Calculations on gaseous Sc(NMe2)2(OH)⁺ (doublet, cation of: bis(dimethylamido)(hydroxo)scandium) with ωB97X-D3(BJ) yield a highest Hirshfeld spin population on one dimethylamido ligand of 0.96 and a Hirshfeld spin population on the hydroxo ligand of 0.00.